Computed values

1. cubic NaTaF₆ (Fm3̄m, #225): DFT-r2SCAN shear modulus 11 GPa, Young's modulus 29 GPa
2. trigonal BeAlB₂ (P3m1, #156): DFT-r2SCAN shear modulus 66 GPa, Young's modulus 168 GPa
3. tetragonal AgZnVO₄ (I4̄, #82): DFT-r2SCAN shear modulus 16 GPa, Young's modulus 42 GPa
4. cubic CoSbTe (P2₁3, #198): DFT-r2SCAN shear modulus 79 GPa, Young's modulus 188 GPa
5. cubic DyRh₂In (Fm3̄m, #225): DFT-PBE shear modulus 51.5 GPa, Young's modulus 136 GPa
6. tetragonal MgCo₂NiC (P4/mmm, #123): DFT-r2SCAN shear modulus 98 GPa, Young's modulus 248 GPa
7. cubic ScMgPd₂ (Fm3̄m, #225): DFT-r2SCAN shear modulus 33 GPa, Young's modulus 90 GPa
8. monoclinic ThCH (C2/m, #12): DFT-r2SCAN shear modulus 45 GPa, Young's modulus 119 GPa